{"compound": "gaseous Mo(CO)5(SMe2)", "system": "name: pentacarbonyl(dimethyl sulfide)molybdenum", "method": "G0W0@ωB97X-D3(BJ)//ωB97X-D3(BJ)", "remark": "not checked against measurements", "binding energy of occupied level 7 counted down from the HOMO, degenerate levels counted once [eV]": 14.1, "binding energy of occupied level 8 counted down from the HOMO, degenerate levels counted once [eV]": 14.8, "binding energy of occupied level 9 counted down from the HOMO, degenerate levels counted once [eV]": 15.1, "binding energy of occupied level 10 counted down from the HOMO, degenerate levels counted once [eV]": 15.3, "binding energy of occupied level 11 counted down from the HOMO, degenerate levels counted once [eV]": 15.3, "binding energy of occupied level 12 counted down from the HOMO, degenerate levels counted once [eV]": 15.6}